r2SCAN predicts that the (001) surface of ScVCo2Bi2 (I-42d) (no spin) has a surface energy per unit area of 1.4 J m-2.
r2SCAN gives monoclinic Zr13N15 (C2/m, monoclinic) a compression modulus of 231 GPa.